Simulation summary

[DFT-r2SCAN] CuAu-I ordered InGaAs2 (P-4m2), Hf on Ga's site, In and Ga in alternate (001) planes (the real alloy is mostly random), charge +1, atom: In with 4 As at 2.62 to 2.66 Å, 4.2 Å from the defect: ground-state Bader charge of In = 0.71 e, Bader charge difference Δq of In (defective minus pristine crystal) = 0.00 e
[ωB97M-V/SMD//B3LYP-D4] first intermediate in the aqueous cleavage of the Ti-O bond of TiF3-OTi(OH)3 (a cluster model of TiO2) by F⁻, 3 further explicit waters, etchant at 1 mol/L, a path on which the metal first binds the new group; at this point: with the bond whole and a new group other than water on the metal: Ti–O(leaving group) Wiberg bond index = 0.76, IAO net charge q(Ti) of the central atom = 1.61 e, IAO atomic charge on the departing O atom = -0.75 e
[r²SCAN with semicore states] a-InGaZnO4 (cooling rate 3 K/ps), O atom (bonded to 1 In, 1 Ga and 1 Zn at 1.83 to 2.02 Å), defect-free, quenched sample 5 (remark: such values missed their lab check; a learned potential made the glass): ¹⁷O QCC (C_Q) = 5.22 MHz
[LDA on r²SCAN+rVV10 geometries] slab model of the orthorhombic Pca21 Hf0.5Zr0.5O2 (101) surface (free-standing, 8 cation layers), polar axis c, Hf and Zr in alternate planes, 1×2 cell, with 1 × (OH⁻ added on the positive face and H⁺ added on the negative face) per 74 Å² cell (remark: not checked against measurements; includes the effect of the field from its faces' net charge): surface excess energy per unit area relative to the parent crystal and gaseous H2O at 0 K, averaged over both sides = 1.680 J m-2, total energy referenced to the bulk monoclinic (P21/c) crystal and isolated H2O molecules at T = 0 K = 525.8 meV per cation, H2O uptake energy of the bare film, normalised to the number of charge pairs placed on its faces (negative if favourable) = -3.449 eV
[r²SCAN+rVV10] bare Si(100), with buckled dimers (p(2×2)), surface Si atom (bonded to H and 3 Si, and to B of the adsorbate; 0.5 Å below the adsorbate-free surface's top heavy atom) beside intact adsorbed BH3, coverage 0.85 per nm² (remark: partly dissociated, with a bond stretched by over 18%): Si-H bond distance = 1.61 angstrom, smallest bonded Si–Si distance = 2.35 angstrom, longest Si–Si bond length = 2.36 angstrom, bond length between surface Si and adsorbate B = 2.28 angstrom
[RPBE on rescaled r²SCAN geometries] Os (P6_3/mmc, No. 194), freestanding 1.78-nm-thick (11-20)-oriented thin film, 13 atomic layers (remark: this method missed its lab check on elements' work functions; the relaxation wasn't fully converged): Φ = 4.62 eV
[RPBE//PBE0-D3(BJ)] the gas-phase reaction SiH4 → SiH2 + H2 (remark: the same calculation in ωB97M-V missed its lab check): enthalpy change for the reaction at 298 K = 223.6 kJ mol⁻¹
[r²SCAN-D4//PBE0-D3(BJ)] gas-phase reaction ZnH(NEtMe) → ZnH2 + MeN=CHMe (remark: not checked against measurements): ΔH(298 K) of reaction = 96.7 kJ mol⁻¹
[DFT-r2SCAN] a-In–Ga–Zn–O with cation ratio In:Ga:Zn = 1:1:4, Zn atom (neighbours O at 1.93, 1.96 and 2.02 Å; nearest metal Zn at 2.99 Å; 2.16 Å from the defect) at an O vacancy (charge +1; the missing O was bonded to 1 In, 1 Ga and 2 Zn; nearest metals Ga at 1.8 Å, Zn at 2.2 Å, In at 2.5 Å, Zn at 2.6 Å and Zn at 3.2 Å) (remark: not checked against measurements; a learned potential made the glass; the isotropic part lacks core polarization; this form is never the stable one in HSE06): isotropic ⁶⁷Zn hyperfine coupling constant = 93.0 MHz, ⁶⁷Zn hyperfine coupling Axx (smallest-magnitude principal value) = 89.0 MHz, principal ⁶⁷Zn hyperfine coupling constant of intermediate magnitude = 90.0 MHz, zinc-67 principal hyperfine parameter A of largest magnitude = 102 MHz
[HSE06 on r²SCAN geometries] BAs (F-43m), coherent twin boundary on (111), a rotation twin, under 2% tensile biaxial strain in the plane, repeated every 36 Å (remark: not checked against measurements; a shift away from the gap comes only from the repetition): calculated BGN = -0.033 eV, ΔE_VBM (E_VBM minus that of the perfect crystal) = -0.008 eV, conduction-band-edge shift with respect to the defect-free crystal, ΔE_CBM = 0.025 eV
[harmonic transition-state theory on RPBE//rev-vdW-DF2] reaction cyclo[CH(SiH3)CHCHCHCH]* → cyclo[CH(SiH2)CHCHCHCH]* + H* on Si-terminated C49-TiSi2(021) (axes a < c < b): log10(kf/s⁻¹) at 200 °C = 9.8, log10(kf/s⁻¹) at 300 °C = 10.5, log10(kf/s⁻¹) at 400 °C = 11.0, log10 of the backward rate constant in site⁻¹ s⁻¹ at 300 °C and unit coverages = 9.3, log₁₀ of the surface reaction probability per collision from the gas phase at 300 °C = -9.1
[DFT (LDA)] tetragonal (P42/nmc) ZrO2 with La on 6.25% of the cation sites and compensating vacancies on 1.56% of the O sites, clamped to the polar phase's (001) plane at 0% biaxial strain, in its own lowest orientation, one quasi-random Zr30La2O63 cell (remark: the same calculation in r2SCAN+rVV10 missed its lab check; functionals disagree widely): direction-averaged clamped-strain static permittivity = 46.4, static κ normal to the film at fixed strain, in-plane fourfold axis = 59.7, smallest principal component of the clamped static dielectric tensor = 21.8, intermediate principal low-frequency dielectric constant at constant strain, ionic plus electronic = 54.1, ε_max^S (static, largest principal value) = 63.1
[LDA on r²SCAN+rVV10 geometries] (11-20)-cut slab of B4 (wurtzite, P63mc) ZnO with 10 cationic layers and vacuum on both sides, with 1 × (3 O replaced by 2 N) on each face per 29 Å² cell (remark: not checked against measurements): surface energy σ (mean of both faces, relative to the crystal and free NH3 and H2O at 0 K) = 3.6 J m-2, energy relative to the bulk wurtzite (P63mc) phase and free NH3 and H2O at 0 K = 657.9 meV per cation, formation energy from the clean slab per 2 N substituted for 3 O (NH3 consumed, H2O released, negative if exothermic) = 4.366 eV, magnitude of the vacuum-level offset between the two faces = 0.01 eV
[RPBE] Co_Si at the CoSi2(111)/Ru(0001) coincidence interface (Si-terminated CoSi2), one antisite atom per 0.86 nm², matched at 7:13 surface cells, rotated by 5.2°, Ru strained by 2% and 2% (remark: not checked against measurements; an idealized interface, with no sites tried inside the Ru; the antisite atom relaxes over 1 Å off that site): ΔE_seg for the lowest-energy segregation site, bulk CoSi2 substitutional reference (negative = attractive) = -0.44 eV
[rev-vdW-DF2] the reaction TaNBr* → TaN* + Br* on N-terminated ε-TaN(10-11) (remark: this method puts whole depositions too far uphill): reaction energy E_rxn, non-interacting separate adsorbates = 0.06 eV
[r²SCAN+rVV10] polar orthorhombic ZrO2 (space group 29) with cation-site Gd at 6.25% and compensating O vacancies on 1.56% of the O sublattice, (111) film at +2% biaxial strain, one quasi-random Zr30Gd2O63 cell: theoretical density = 5.990 g/cc, effective polar phonon wavenumber = 257 1/cm